Simulation summary

r²SCAN predicts that an In atom (bonded to 5 O; to 6 O without the defect; 2.43 Å from the defect) at an O vacancy (charge +2; the missing O was bonded to 3 In and 1 Ga; nearest metals Ga at 2.1 Å, In at 2.4 Å, In at 2.4 Å, In at 2.6 Å and In at 3.1 Å) in InGaZnO$_{4}$ in a low-density amorphous state at 5.53 g/cm³ (remark: such values missed their lab check, which had only other elements; a learned potential made the glass) has a quadrupole coupling C_Q of ¹¹⁵In of 223 MHz and a field-gradient asymmetry η of 0.85.